Crystal  System  Theory  Remark  Result
α-cristobalite SiO2(101) with 4.9 single silanols per nm²  reaction O-AlEt2* + H → O-AlEt(CH2CH2)* + H2 (hydrogen abstraction by a radical; following O-H* + AlEt3 → O-AlEt2* + C2H6; the grafted Al is bonded to one O and one OH of the surface), 1.63 nm² cell  HSE06-D3(BJ)//r2SCAN+rVV10  not checked against measurements  activation energy Ea measured from the adsorbed state 0.15 eV; saddle-point energy relative to the reactant asymptote 0.20 eV; transition-state energy relative to the adsorbed products 0.45 eV; overall energy barrier including desorption (largest rise from any state to a subsequent one) 0.20 eV
H-covered Si(110) surface, apart from the reacting sites  reaction Br* + H* → HBr(g) (recombinative desorption) at two top atoms that surface each other across a trough (Si-Br and Si-H), 1.25 nm² slab cell  rev-vdW-DF2//r2SCAN+rVV10  r2SCAN+rVV10 missed its lab check on barriers; no saddle was found  barrier height 3.11 eV